Simulation summary

PdAgF4 (C2/c), S replacing F (S_F) (2-fold site), site fraction 1/16
functional: hybrid DFT (HSE06)
remark: doubtful: it includes the strain energy of another functional's geometry
energy of substitution: 1.08 eV

TaVSi (P4/nmm)
functional: hybrid DFT (HSE06)
DOS near EF (about ±0.4 eV): 0.362 states/eV per atom

CeP2 (P21/c)
functional: MACE-MPA-0 (machine-learned potential)
cell volume per atom: 20.4 Å³/atom

rock-salt MgSe (Fm-3m), Mn substituting for Mg, 1 in 27
functional: SCAN
remark: doubtful: it includes the strain energy of another functional's geometry
energy of substitution: 1.27 eV

ZrNb3Al2C2 (P3m1)
functional: DFT-PBEsol
DOS near EF (about ±0.2 eV): 0.389 states/eV per atom
arithmetic mean of the Voigt and Reuss shear moduli: 113.7 GPa
isotropic Young's modulus in the Voigt–Reuss–Hill (VRH) scheme: 278.5 GPa
elastic stiffness constant C11: 312.5 GPa
elastic stiffness constant C12: 89.90 GPa
elastic stiffness constant C13: 107.0 GPa

Ta4Mo3 (100) surface (C2/m), 5.1 Å thick film
functional: vdW-DF3-opt1
work function Φ: 4.41 eV

body-centered cubic V (11-20) surface, 10.7 Å thick film
functional: rev-vdW-DF2
work function Φ: 4.94 eV
measured: V (Im-3m): work function = 4.1 eV (value at 0 K)

Mo4Se5Te3 (Cm), S replacing Se (S_Se) (site 1 of 5), with 10% sulfur
functional: mBEEF
theoretical largest energy gap near the Fermi level: 0.911 eV
theoretical HOMO-LUMO energy gap ΔEHL: 0.911 eV

Cd5S2Se3 (C2), neutral S on the Se site (S_Se) (site 2 of 2), 40-atom cell, μi = μi(pure element)
functional: vdW-DF2
remark: doubtful: it includes the strain energy of another functional's geometry
E_f: -0.51 eV

TiTaC (P3m1)
functional: DFT-PBEsol
remark: doubtful: the cell is unstable against strain in DFT
elastic stiffness constant C11: 423.9 GPa
elastic stiffness constant C12: 104.4 GPa
elastic stiffness constant C13: 92.18 GPa
elastic stiffness constant C33: 391.3 GPa
elastic stiffness constant C44: -62.75 GPa

MgNi5 (010) surface (Cmmm), 10.7 Å thick film
functional: DFT (r2SCAN)
average nearest-neighbor distance: 2.474 Å
distance between the top and bottom atomic planes of the slab: 8.976 Å
shortest interatomic distance: 2.429 Å

PtCoO2 (R-3m), Te substituting for Pt, 1 in 7
functional: DFT (r2SCAN)
energy of substitution: 0.72 eV